First-principles data

crystal  symmetry  method  remark  result
Cd2Mg3ZnS6  P1, triclinic  r2SCAN meta-GGA  -  harmonic mean of the directional hole effective masses 0.633 mₑ; VRH shear modulus G 21.31 GPa; Hill-averaged Young's modulus 57.40 GPa; Poisson's ratio (Hill) 0.347; longitudinal sound velocity vl (polycrystalline) 5.211 km s⁻¹
Li2ZnSnS4  I-42m, tetragonal  DFT (PBEsol)  doubtful  harmonic mean of the directional hole effective masses 0.571 mₑ